Relaxed structures from a DFT study of atomic H adsorbed on Ru(10-15) precovered with 8.9 NH per nm²

They can include metastable forms and reference structures, such as a clean host or a free molecule. Learned potentials proposed many of the starting structures, and made any amorphous part.

A slab (H13N12Ru80), relaxed in rev-vdW-DF2 with the first 40 atoms held:
105
Lattice="12.5651 0 0 -1.1695 10.7792 0 0 0 22.5" pbc="T T F"
Ru 6.883 0.747 6
Ru 6.591 3.442 6
Ru 6.299 6.136 6
Ru 6.006 8.831 6
Ru 0.308 0.034 6.134
Ru 0.016 2.728 6.134
Ru -0.276 5.423 6.134
Ru -0.569 8.118 6.134
Ru 4.544 1.856 6.804
Ru 4.252 4.551 6.804
Ru 3.96 7.246 6.804
Ru 3.667 9.941 6.804
Ru 10.535 1.143 6.937
Ru 10.242 3.838 6.937
Ru 9.95 6.533 6.937
Ru 9.657 9.227 6.937
Ru 2.498 0.271 7.607
Ru 2.205 2.966 7.607
Ru 1.913 5.661 7.607
Ru 1.621 8.355 7.607
Ru 8.196 2.252 7.741
Ru 7.903 4.947 7.741
Ru 7.611 7.642 7.741
Ru 7.318 10.337 7.741
Ru 0.159 1.381 8.411
Ru -0.134 4.075 8.411
Ru -0.426 6.77 8.411
Ru -0.718 9.465 8.411
Ru 6.149 0.667 8.544
Ru 5.857 3.362 8.544
Ru 5.564 6.057 8.544
Ru 5.272 8.752 8.544
Ru 10.385 2.49 9.214
Ru 10.092 5.185 9.214
Ru 9.8 7.88 9.214
Ru 9.508 10.574 9.214
Ru 3.81 1.777 9.348
Ru 3.518 4.471 9.348
Ru 3.225 7.166 9.348
Ru 2.933 9.861 9.348
Ru 8.315 0.904 10.015
Ru 8.039 3.599 10.039
Ru 7.758 6.288 10.004
Ru 7.473 8.996 10.017
Ru 1.804 0.195 10.12
Ru 1.518 2.891 10.117
Ru 1.212 5.59 10.115
Ru 0.911 8.272 10.102
Ru 6.004 2.021 10.79
Ru 5.68 4.688 10.797
Ru 5.432 7.41 10.811
Ru 5.103 10.107 10.771
Ru 11.981 1.297 10.891
Ru 11.665 3.99 10.901
Ru 11.365 6.688 10.908
Ru 11.073 9.383 10.911
Ru 3.004 8.52 11.627
Ru 3.879 0.401 11.714
Ru 3.57 3.128 11.72
Ru 9.394 5.077 11.702
Ru 3.295 5.817 11.727
Ru 8.838 10.508 11.733
Ru 9.682 2.434 11.754
Ru 9.071 7.798 11.804
Ru 1.521 1.531 12.343
Ru 1.224 4.226 12.321
Ru 0.948 6.93 12.345
Ru 0.681 9.6 12.323
Ru 7.632 0.796 12.589
Ru 7.39 3.546 12.597
Ru 7.095 6.285 12.563
Ru 6.837 8.858 12.572
Ru 11.558 5.34 13.2
Ru 11.282 8.049 13.206
N 10.325 1.123 13.269
Ru 11.857 2.627 13.273
Ru 4.644 7.396 13.28
Ru 10.985 10.751 13.27
Ru 5.277 1.937 13.41
Ru 5.003 4.67 13.402
Ru 4.461 10.004 13.369
N 8.1 7.687 13.576
N 4.085 0.364 13.729
N 3.777 3.162 13.745
N 3.49 5.908 13.763
N 7.177 2.143 13.996
N 6.899 4.916 13.992
N 6.353 10.141 14.005
H 9.771 1.052 14.131
N 0.273 4.121 14.117
N -0.044 6.807 14.133
N -0.283 9.513 14.104
N 0.622 1.431 14.199
H 3.296 0.272 14.38
H 2.971 3.094 14.379
H 2.707 5.801 14.419
H 8.432 7.711 14.547
H 4.045 8.661 14.453
H 7.291 4.97 14.938
H 7.506 2.166 14.969
H 6.702 10.135 14.97
H 0.582 4.141 15.097
H 0.299 6.853 15.101
H 0.07 9.557 15.067
H 0.912 1.459 15.185

A slab (H13N12Ru80), relaxed in rev-vdW-DF2 with the first 40 atoms held:
105
Lattice="12.5651 0 0 -1.1695 10.7792 0 0 0 22.5" pbc="T T F"
Ru 6.883 0.747 6
Ru 6.591 3.442 6
Ru 6.299 6.136 6
Ru 6.006 8.831 6
Ru 0.308 0.034 6.134
Ru 0.016 2.728 6.134
Ru -0.276 5.423 6.134
Ru -0.569 8.118 6.134
Ru 4.544 1.856 6.804
Ru 4.252 4.551 6.804
Ru 3.96 7.246 6.804
Ru 3.667 9.941 6.804
Ru 10.535 1.143 6.937
Ru 10.242 3.838 6.937
Ru 9.95 6.533 6.937
Ru 9.657 9.227 6.937
Ru 2.498 0.271 7.607
Ru 2.205 2.966 7.607
Ru 1.913 5.661 7.607
Ru 1.621 8.355 7.607
Ru 8.196 2.252 7.741
Ru 7.903 4.947 7.741
Ru 7.611 7.642 7.741
Ru 7.318 10.337 7.741
Ru 0.159 1.381 8.411
Ru -0.134 4.075 8.411
Ru -0.426 6.77 8.411
Ru -0.718 9.465 8.411
Ru 6.149 0.667 8.544
Ru 5.857 3.362 8.544
Ru 5.564 6.057 8.544
Ru 5.272 8.752 8.544
Ru 10.385 2.49 9.214
Ru 10.092 5.185 9.214
Ru 9.8 7.88 9.214
Ru 9.508 10.574 9.214
Ru 3.81 1.777 9.348
Ru 3.518 4.471 9.348
Ru 3.225 7.166 9.348
Ru 2.933 9.861 9.348
Ru 8.341 0.905 10.002
Ru 8.065 3.6 10.005
Ru 7.756 6.295 10.004
Ru 7.482 8.992 10.005
Ru 1.752 0.201 10.112
Ru 1.47 2.879 10.115
Ru 1.173 5.589 10.119
Ru 0.888 8.269 10.109
Ru 5.983 2.007 10.776
Ru 5.687 4.711 10.784
Ru 5.396 7.398 10.782
Ru 5.103 10.104 10.779
Ru 12.003 1.303 10.931
Ru 11.682 3.993 10.926
Ru 11.414 6.693 10.929
Ru 11.101 9.384 10.924
Ru 3.881 0.407 11.565
Ru 3.634 3.135 11.623
Ru 3.339 5.805 11.559
Ru 3.048 8.527 11.627
Ru 9.673 2.428 11.877
Ru 9.384 5.092 11.877
Ru 9.09 7.822 11.878
Ru 8.8 10.482 11.877
Ru 1.727 1.548 12.331
Ru 1.371 4.223 12.406
Ru 1.1 6.949 12.354
Ru 0.81 9.63 12.36
Ru 7.533 0.818 12.482
Ru 7.131 3.495 12.537
Ru 6.95 6.209 12.488
Ru 6.548 8.894 12.535
H 2.344 5.686 13.069
N 9.308 1.009 13.261
Ru 5.28 1.962 13.331
Ru 11.937 2.702 13.271
Ru 5.023 4.618 13.349
Ru 11.654 5.307 13.28
N 8.726 6.402 13.259
Ru 4.716 7.359 13.341
Ru 11.361 8.1 13.273
Ru 4.422 10.008 13.341
Ru 11.087 10.694 13.266
N 10.109 3.821 13.372
N 9.53 9.218 13.373
N 0.668 1.436 14.029
N 0.052 6.828 14.069
H 9.713 1.052 14.209
H 9.571 3.761 14.245
N 0.429 4.123 14.201
H 9.128 6.448 14.208
H 8.988 9.165 14.244
N -0.106 9.532 14.16
N 6.242 3.391 14.385
N 5.66 8.8 14.386
N 5.224 0.572 14.693
N 4.668 5.967 14.702
H 1.161 1.49 14.927
H 0.534 6.872 14.973
H 0.843 4.174 15.14
H 0.314 9.581 15.096
H 6.582 3.414 15.353
H 5.999 8.832 15.354
H 5.763 0.641 15.568
H 5.209 6.033 15.576

A slab (H13N12Ru80), relaxed in rev-vdW-DF2 with the first 40 atoms held:
105
Lattice="12.5651 0 0 -1.1695 10.7792 0 0 0 22.5" pbc="T T F"
Ru 6.883 0.747 6
Ru 6.591 3.442 6
Ru 6.299 6.136 6
Ru 6.006 8.831 6
Ru 0.308 0.034 6.134
Ru 0.016 2.728 6.134
Ru -0.276 5.423 6.134
Ru -0.569 8.118 6.134
Ru 4.544 1.856 6.804
Ru 4.252 4.551 6.804
Ru 3.96 7.246 6.804
Ru 3.667 9.941 6.804
Ru 10.535 1.143 6.937
Ru 10.242 3.838 6.937
Ru 9.95 6.533 6.937
Ru 9.657 9.227 6.937
Ru 2.498 0.271 7.607
Ru 2.205 2.966 7.607
Ru 1.913 5.661 7.607
Ru 1.621 8.355 7.607
Ru 8.196 2.252 7.741
Ru 7.903 4.947 7.741
Ru 7.611 7.642 7.741
Ru 7.318 10.337 7.741
Ru 0.159 1.381 8.411
Ru -0.134 4.075 8.411
Ru -0.426 6.77 8.411
Ru -0.718 9.465 8.411
Ru 6.149 0.667 8.544
Ru 5.857 3.362 8.544
Ru 5.564 6.057 8.544
Ru 5.272 8.752 8.544
Ru 10.385 2.49 9.214
Ru 10.092 5.185 9.214
Ru 9.8 7.88 9.214
Ru 9.508 10.574 9.214
Ru 3.81 1.777 9.348
Ru 3.518 4.471 9.348
Ru 3.225 7.166 9.348
Ru 2.933 9.861 9.348
Ru 8.315 0.905 10.014
Ru 8.033 3.593 10.036
Ru 7.766 6.29 10.023
Ru 7.47 8.997 10.014
Ru 1.804 0.187 10.13
Ru 1.515 2.904 10.126
Ru 1.2 5.579 10.114
Ru 0.9 8.278 10.101
Ru 6.002 2.021 10.792
Ru 5.682 4.687 10.798
Ru 5.435 7.41 10.814
Ru 5.106 10.107 10.772
Ru 11.976 1.297 10.895
Ru 11.673 3.977 10.877
Ru 11.379 6.688 10.932
Ru 11.076 9.393 10.887
Ru 3.001 8.523 11.623
Ru 3.881 0.402 11.718
Ru 3.568 3.129 11.722
Ru 9.399 5.064 11.687
Ru 3.294 5.809 11.717
Ru 8.846 10.508 11.735
Ru 9.684 2.431 11.755
Ru 9.072 7.806 11.792
Ru 1.52 1.536 12.347
Ru 1.171 4.262 12.345
Ru 0.999 6.945 12.285
Ru 0.643 9.564 12.34
Ru 7.635 0.798 12.59
Ru 7.391 3.544 12.597
Ru 7.097 6.287 12.566
Ru 6.84 8.854 12.575
Ru 11.519 5.413 13.23
Ru 11.288 7.985 13.225
N 10.331 1.12 13.265
Ru 11.87 2.628 13.289
Ru 4.639 7.395 13.28
Ru 11.008 10.748 13.286
Ru 5.271 1.939 13.414
Ru 4.998 4.673 13.401
Ru 4.459 10.006 13.367
N 8.114 7.682 13.57
N 4.082 0.363 13.73
N 3.769 3.163 13.742
N 3.473 5.91 13.756
N 7.173 2.142 13.998
N 6.895 4.915 13.99
N 6.35 10.14 14.004
H 9.778 1.047 14.128
N 0.233 4.172 14.143
N -0.286 9.459 14.134
N 0.646 1.435 14.209
H 3.295 0.264 14.383
H 2.966 3.096 14.38
H 2.705 5.782 14.428
H 8.485 7.691 14.527
H 4.053 8.661 14.456
N 11.305 6.681 14.667
H 7.283 4.97 14.938
H 7.501 2.166 14.971
H 6.693 10.131 14.971
H 0.543 4.168 15.123
H 0.063 9.528 15.098
H 0.952 1.465 15.191
H -0.723 6.725 15.546

A slab (H13N12Ru80), relaxed in rev-vdW-DF2 with the first 40 atoms held:
105
Lattice="12.5651 0 0 -1.1695 10.7792 0 0 0 22.5" pbc="T T F"
Ru 6.883 0.747 6
Ru 6.591 3.442 6
Ru 6.299 6.136 6
Ru 6.006 8.831 6
Ru 0.308 0.034 6.134
Ru 0.016 2.728 6.134
Ru -0.276 5.423 6.134
Ru -0.569 8.118 6.134
Ru 4.544 1.856 6.804
Ru 4.252 4.551 6.804
Ru 3.96 7.246 6.804
Ru 3.667 9.941 6.804
Ru 10.535 1.143 6.937
Ru 10.242 3.838 6.937
Ru 9.95 6.533 6.937
Ru 9.657 9.227 6.937
Ru 2.498 0.271 7.607
Ru 2.205 2.966 7.607
Ru 1.913 5.661 7.607
Ru 1.621 8.355 7.607
Ru 8.196 2.252 7.741
Ru 7.903 4.947 7.741
Ru 7.611 7.642 7.741
Ru 7.318 10.337 7.741
Ru 0.159 1.381 8.411
Ru -0.134 4.075 8.411
Ru -0.426 6.77 8.411
Ru -0.718 9.465 8.411
Ru 6.149 0.667 8.544
Ru 5.857 3.362 8.544
Ru 5.564 6.057 8.544
Ru 5.272 8.752 8.544
Ru 10.385 2.49 9.214
Ru 10.092 5.185 9.214
Ru 9.8 7.88 9.214
Ru 9.508 10.574 9.214
Ru 3.81 1.777 9.348
Ru 3.518 4.471 9.348
Ru 3.225 7.166 9.348
Ru 2.933 9.861 9.348
Ru 8.34 0.907 10.004
Ru 8.063 3.602 10.01
Ru 7.757 6.294 10.003
Ru 7.48 8.992 10.004
Ru 1.751 0.198 10.111
Ru 1.472 2.879 10.117
Ru 1.169 5.592 10.106
Ru 0.887 8.273 10.109
Ru 5.984 2.005 10.778
Ru 5.69 4.714 10.78
Ru 5.399 7.396 10.777
Ru 5.107 10.104 10.779
Ru 11.999 1.302 10.934
Ru 11.688 3.991 10.927
Ru 11.426 6.705 10.937
Ru 11.116 9.37 10.935
Ru 3.884 0.406 11.56
Ru 3.637 3.136 11.619
Ru 3.297 5.799 11.561
Ru 3.053 8.524 11.622
Ru 9.679 2.433 11.881
Ru 9.386 5.096 11.88
Ru 9.098 7.824 11.878
Ru 8.806 10.483 11.876
Ru 1.731 1.541 12.332
Ru 1.141 6.938 12.325
Ru 1.391 4.245 12.361
Ru 0.82 9.631 12.368
Ru 7.533 0.817 12.488
Ru 7.126 3.498 12.543
Ru 6.944 6.208 12.488
Ru 6.54 8.89 12.541
N 9.31 1.009 13.261
Ru 5.276 1.961 13.332
Ru 11.951 2.697 13.272
Ru 5.004 4.62 13.341
Ru 11.685 5.3 13.269
N 8.717 6.405 13.257
Ru 4.695 7.35 13.334
Ru 4.417 10.009 13.341
Ru 11.093 10.695 13.274
N 10.124 3.828 13.37
Ru 11.358 8.058 13.417
N 9.535 9.222 13.36
N 0.68 1.434 14.035
N 0.172 6.79 14.035
H 9.707 1.053 14.211
H 9.591 3.774 14.246
N 0.483 4.125 14.163
H 9.12 6.473 14.204
H 8.998 9.178 14.232
N -0.083 9.54 14.159
N 6.227 3.397 14.386
N 5.643 8.789 14.385
N 5.215 0.571 14.694
N 4.635 5.961 14.695
H 1.174 1.487 14.933
H 10.789 7.75 14.915
H 0.592 6.759 14.969
H 0.91 4.168 15.097
H 0.319 9.624 15.101
H 6.563 3.424 15.355
H 5.983 8.816 15.353
H 5.746 0.637 15.573
H 5.168 6.027 15.574

A slab (H13N12Ru80), relaxed in rev-vdW-DF2 with the first 40 atoms held:
105
Lattice="12.5651 0 0 -1.1695 10.7792 0 0 0 22.5" pbc="T T F"
Ru 6.883 0.747 6
Ru 6.591 3.442 6
Ru 6.299 6.136 6
Ru 6.006 8.831 6
Ru 0.308 0.034 6.134
Ru 0.016 2.728 6.134
Ru -0.276 5.423 6.134
Ru -0.569 8.118 6.134
Ru 4.544 1.856 6.804
Ru 4.252 4.551 6.804
Ru 3.96 7.246 6.804
Ru 3.667 9.941 6.804
Ru 10.535 1.143 6.937
Ru 10.242 3.838 6.937
Ru 9.95 6.533 6.937
Ru 9.657 9.227 6.937
Ru 2.498 0.271 7.607
Ru 2.205 2.966 7.607
Ru 1.913 5.661 7.607
Ru 1.621 8.355 7.607
Ru 8.196 2.252 7.741
Ru 7.903 4.947 7.741
Ru 7.611 7.642 7.741
Ru 7.318 10.337 7.741
Ru 0.159 1.381 8.411
Ru -0.134 4.075 8.411
Ru -0.426 6.77 8.411
Ru -0.718 9.465 8.411
Ru 6.149 0.667 8.544
Ru 5.857 3.362 8.544
Ru 5.564 6.057 8.544
Ru 5.272 8.752 8.544
Ru 10.385 2.49 9.214
Ru 10.092 5.185 9.214
Ru 9.8 7.88 9.214
Ru 9.508 10.574 9.214
Ru 3.81 1.777 9.348
Ru 3.518 4.471 9.348
Ru 3.225 7.166 9.348
Ru 2.933 9.861 9.348
Ru 8.341 0.908 9.995
Ru 8.072 3.599 10.004
Ru 7.756 6.291 9.999
Ru 7.486 8.994 10.024
Ru 1.752 0.211 10.114
Ru 1.478 2.875 10.122
Ru 1.176 5.598 10.141
Ru 0.875 8.264 10.088
Ru 5.979 2.006 10.777
Ru 5.678 4.71 10.786
Ru 5.383 7.399 10.792
Ru 5.096 10.103 10.785
Ru 12.005 1.295 10.925
Ru 11.693 3.989 10.912
Ru 11.411 6.691 10.932
Ru 11.073 9.391 10.912
Ru 3.898 0.439 11.565
Ru 3.634 3.128 11.645
Ru 3.359 5.799 11.571
Ru 3.104 8.535 11.676
Ru 9.056 7.82 11.835
Ru 8.784 10.475 11.836
Ru 9.684 2.436 11.874
Ru 9.393 5.078 11.878
Ru 1.717 1.515 12.344
Ru 0.718 9.614 12.314
Ru 1.36 4.226 12.4
Ru 7.545 0.824 12.474
Ru 7.143 3.497 12.521
Ru 6.96 6.201 12.478
Ru 1.072 6.971 12.464
Ru 6.581 8.897 12.509
H 2.336 5.669 13.078
N 9.327 1 13.24
N 8.739 6.408 13.24
Ru 11.277 8.101 13.187
Ru 11.051 10.668 13.193
Ru 5.306 1.97 13.345
Ru 11.973 2.691 13.27
Ru 11.667 5.287 13.269
N 10.121 3.811 13.379
Ru 5.042 4.612 13.361
Ru 4.814 7.335 13.373
N 1.998 8.521 13.364
N 9.591 9.241 13.42
Ru 4.51 10.05 13.362
N 0.671 1.33 14.051
N -0.099 6.884 14.149
H 9.742 1.027 14.184
H 9.575 3.743 14.246
N 0.449 4.118 14.212
H 9.144 6.472 14.186
H 8.985 9.188 14.248
H 2.31 8.564 14.343
N 6.279 3.397 14.384
N 5.728 8.812 14.395
N 5.305 0.595 14.725
N 4.753 5.96 14.738
H 1.164 1.396 14.948
H 0.881 4.184 15.142
H 0.381 6.931 15.054
H 6.617 3.419 15.354
H 6.085 8.855 15.356
H 5.852 0.693 15.592
H 5.31 5.99 15.604

A slab (H12N12Ru80), relaxed in rev-vdW-DF2 with the first 40 atoms held:
104
Lattice="12.5651 0 0 -1.1695 10.7792 0 0 0 22.5" pbc="T T F"
Ru 6.883 0.747 6
Ru 6.591 3.442 6
Ru 6.299 6.136 6
Ru 6.006 8.831 6
Ru 0.308 0.034 6.134
Ru 0.016 2.728 6.134
Ru -0.276 5.423 6.134
Ru -0.569 8.118 6.134
Ru 4.544 1.856 6.804
Ru 4.252 4.551 6.804
Ru 3.96 7.246 6.804
Ru 3.667 9.941 6.804
Ru 10.535 1.143 6.937
Ru 10.242 3.838 6.937
Ru 9.95 6.533 6.937
Ru 9.657 9.227 6.937
Ru 2.498 0.271 7.607
Ru 2.205 2.966 7.607
Ru 1.913 5.661 7.607
Ru 1.621 8.355 7.607
Ru 8.196 2.252 7.741
Ru 7.903 4.947 7.741
Ru 7.611 7.642 7.741
Ru 7.318 10.337 7.741
Ru 0.159 1.381 8.411
Ru -0.134 4.075 8.411
Ru -0.426 6.77 8.411
Ru -0.718 9.465 8.411
Ru 6.149 0.667 8.544
Ru 5.857 3.362 8.544
Ru 5.564 6.057 8.544
Ru 5.272 8.752 8.544
Ru 10.385 2.49 9.214
Ru 10.092 5.185 9.214
Ru 9.8 7.88 9.214
Ru 9.508 10.574 9.214
Ru 3.81 1.777 9.348
Ru 3.518 4.471 9.348
Ru 3.225 7.166 9.348
Ru 2.933 9.861 9.348
Ru 8.312 0.901 10.015
Ru 8.032 3.593 10.036
Ru 7.763 6.29 10.025
Ru 7.473 8.997 10.012
Ru 1.803 0.186 10.129
Ru 1.515 2.904 10.127
Ru 1.201 5.58 10.113
Ru 0.895 8.277 10.098
Ru 6.006 2.018 10.796
Ru 5.684 4.686 10.802
Ru 5.444 7.413 10.82
Ru 5.109 10.103 10.774
Ru 11.976 1.297 10.896
Ru 11.671 3.976 10.88
Ru 11.379 6.687 10.933
Ru 11.075 9.392 10.889
Ru 2.981 8.526 11.629
Ru 3.875 0.408 11.722
Ru 3.564 3.132 11.726
Ru 9.398 5.063 11.687
Ru 3.296 5.81 11.715
Ru 8.845 10.505 11.735
Ru 9.682 2.429 11.754
Ru 9.074 7.806 11.793
Ru 1.519 1.536 12.348
Ru 1.171 4.265 12.345
Ru 1 6.946 12.285
Ru 0.646 9.562 12.34
Ru 7.634 0.791 12.601
Ru 7.396 3.538 12.602
Ru 7.104 6.279 12.572
Ru 6.848 8.854 12.582
Ru 11.514 5.415 13.23
Ru 4.623 7.445 13.248
Ru 11.286 7.985 13.224
N 10.328 1.116 13.265
Ru 11.869 2.628 13.288
Ru 4.448 9.968 13.298
Ru 11.006 10.753 13.287
Ru 5.271 1.947 13.406
Ru 5.006 4.669 13.407
N 8.119 7.679 13.572
N 4.103 0.345 13.746
N 3.763 3.165 13.743
N 3.493 5.934 13.758
N 7.166 2.132 14.007
N 6.899 4.909 13.995
N 6.306 10.111 14.019
H 9.773 1.044 14.127
N 0.231 4.174 14.14
N -0.29 9.462 14.132
N 0.646 1.438 14.211
H 3.307 0.256 14.389
H 2.963 3.093 14.385
H 2.717 5.802 14.419
H 8.491 7.691 14.53
N 11.3 6.682 14.669
H 7.287 4.957 14.944
H 7.493 2.162 14.98
H 6.647 10.121 14.988
H 0.545 4.172 15.12
H 0.066 9.531 15.093
H 0.954 1.469 15.192
H -0.727 6.727 15.548
